Formula; Case; Functional; Remark; Result
silicon vacancy near the interface between SiO2 and Si(001) in model 3; Si side of interface 2, 0.6 Å in, 2×O + 2×Si bonding; DFT-HSE06; "one site in one model; this method missed its lab check"; isotropic Si-29 hyperfine coupling of the atom with the most spin (charge state +1) -220.9 MHz
trivalent silicon defect bonded to three Si atoms near the interface of La-doped HfO2/SiO2 on Si(001); interface 4 (lower Si(001) face in contact with SiO2), 0.7 Å into the Si; DFT-HSE06; "one site in one model; this method missed its lab check"; isotropic Si-29 hyperfine coupling of the atom with the most spin (charge state 0) -291.7 MHz
vacant Si site near the interface between a pseudomorphic Si0.5Ge0.5 layer and its Si(001) substrate; 7.7 Å deep in Si0.5Ge0.5 from interface 1, site coordinated by 2 Ge and 2 Si; DFT-HSE06; "one site in one model; this method missed its lab check"; isotropic Si-29 hyperfine coupling of the atom with the most spin (charge state -1) -423.0 MHz
Si vacancy with added H near the interface of SiO2 on the polar faces of 4H-SiC; Si-face (0001) 4H-SiC under study at interface 1 with SiO2, defect depth 3.2 Å in the 4H-SiC; DFT-HSE06; "one site in one model; the defect moves or rebonds away from this site; this method missed its lab check"; isotropic Si-29 hyperfine coupling of the atom with the most spin (charge state +2) -15.5 MHz
a Si vacancy near the interface of pseudomorphic Si0.75Ge0.25 on Si(001); 4.8 Å into the Si from interface 1, at a site bonded to 4 Si; DFT-HSE06; "one site in one model; this method missed its lab check"; isotropic Si-29 hyperfine coupling of the atom with the most spin (charge state +1) -277.2 MHz
vacant O site near the interface of SiO2 on Si3N4; 5.2 Å deep in the a-SiO2 layer measured from interface 2, bonded to 2 Si; DFT-HSE06; "one site in one model; this method missed its lab check"; isotropic Si-29 hyperfine coupling of the atom with the most spin (charge state +1) -1102.0 MHz
Si vacancy near the Si4O5N2/Si(001) interface; Si side of interface 2, 0.6 Å in, 2×O + 2×Si bonding; DFT-HSE06; "one site in one model; the defect moves or rebonds away from this site; this method missed its lab check"; isotropic Si-29 hyperfine coupling of the atom with the most spin (charge state -1) -261.0 MHz
H interstitial at the SiO2/Si0.75Ge0.25(001) interface (Si0.75Ge0.25 strained to Si); Si0.75Ge0.25 side of interface 2, 3.9 Å in, coordinated by 2 Si when charged +1 and by 1 Si when charged -1; DFT-HSE06; "one site in one model; this method missed its lab check"; isotropic Si-29 hyperfine coupling of the atom with the most spin (charge state 0) -131.9 MHz
an O vacancy with added 2 H near the interface of monoclinic HfO2(001) on amorphous SiO2; 0.5 Å into the monoclinic HfO2 from interface 2; DFT-HSE06; "one site in one model; the passivant doesn't stay bonded at the defect; this method missed its lab check"; isotropic Si-29 hyperfine coupling of the atom with the most spin (charge state +3) -1391.2 MHz
an O vacancy near the interface of amorphous SiO2 on amorphous InGaZnO4; 0.1 Å into the amorphous SiO2 from interface 2, at a site bonded to 2 In + 1 Si; DFT-HSE06; "one site in one model; this method missed its lab check"; isotropic Si-29 hyperfine coupling of the atom with the most spin (charge state +1) -612.5 MHz
near-interfacial nitrogen vacancy in the Si3N4/Si(001) system; depth 0.5 Å in Si (interface 2), site coordinated by 3 Si; DFT-HSE06; "one site in one model; this method missed its lab check"; isotropic Si-29 hyperfine coupling of the atom with the most spin (charge state 0) -164.3 MHz
silicon dangling bond back-bonded to three silicon atoms near the interface of Al2O3 with Si(001); interface 2 (lower Si(001) face in contact with Al2O3), 0.6 Å into the Si; DFT-HSE06; "one site in one model; this method missed its lab check"; isotropic Si-29 hyperfine coupling of the atom with the most spin (charge state 0) -276.8 MHz
near-interfacial oxygen vacancy in the Si2N2O/Si(001) system; 1.8 Å deep in the a-Si2N2O layer measured from interface 2, bonded to 2 Si; DFT-HSE06; "one site in one model; this method missed its lab check"; isotropic Si-29 hyperfine coupling of the atom with the most spin (charge state +1) -956.5 MHz
an O vacancy near the interface of orthorhombic Hf0.5Zr0.5O2(100) on amorphous SiO2; 0.7 Å into the amorphous SiO2 from interface 2, at a site bonded to 1 Hf + 1 Si; DFT-HSE06; "one site in one model; this method missed its lab check"; isotropic Si-29 hyperfine coupling of the atom with the most spin (charge state +1) -1040.0 MHz
a Si dangling bond (backed by three Si) near the interface of HfO2 on Si(001); 0.6 Å into the Si from interface 1, the upper (001) face of Si against HfO2; DFT-HSE06; "one site in one model; this method missed its lab check"; isotropic Si-29 hyperfine coupling of the atom with the most spin (charge state 0) -261.6 MHz